DFT results

bare α-quartz SiO2(0001), closed by siloxane bridges, etch step (*O)2SiF2 + HF(g) + HF(g) → (*O)SiF3 + *OH + HF(g) (HF breaking the Si-O back bond, with a second HF as the proton's relay; once the site has reacted with 2 HF), 1.44 nm² cell
functional: rev-vdW-DF2//r2SCAN+rVV10
remark: not checked against measurements; a better way to the gas may need less
desorption energy of the gaseous product: 0.32 eV

a-Ga-Zn-O (cation ratio Ga:Zn = 1:5), O atom (neighbours Ga at 1.81 Å (which has 4 O), Zn at 1.93 Å (4 O), Zn at 1.96 Å (4 O)), quenched sample no. 4, free of defects, convolved with a 1 eV broadening function, energies calibrated on the observed peak of ZnO
functional: LAK with a full core hole on r2SCAN geometries
remark: such values missed their lab check; a learned potential made the glass
onset of the O K-edge absorption (where the cross-section reaches 0.25 Mb): 532.17 eV
centroid of the O K-edge absorption (over 528 to 548 eV): 538.69 eV
peak energy of the O K-edge absorption (1st of 3 peaks): 534.3 eV
peak energy of the O K-edge absorption (2nd of 3 peaks): 537.2 eV
peak energy of the O K-edge absorption (3rd of 3 peaks): 544.8 eV

reaction of AlH$_2$(C$_2$H$_5$) with H$_2$ to form AlH$_3$ and C$_2$H$_6$ in the gas phase
functional: ωB97X-D3(BJ)
Al-H distance (new bond in the first product): 1.59 Å
Al-H Mayer bond order (new bond in the first product): 0.95
Hirshfeld charge on the Al in the first product: 0.49 e
H-C distance (new bond in the second product): 1.10 Å
H-C Mayer bond order (new bond in the second product): 0.98

o-hafnia (space group Pca2$_1$), titanium substituting for hafnium neighboring an interstitial hydrogen atom, charge -3, spin 1, about C1 symmetry, nucleus: Ti with 7 O at 2.18 to 2.41 Å, part of the defect and with the most spin
functional: DFT-HSE06
remark: transition-metal guests' couplings missed their lab check; much of the isotropic part may be the PAW potential's error; the electron may be partly the host's own; the orbital term is left out, and may be large
isotropic ⁴⁷Ti hyperfine coupling a: 41.8 MHz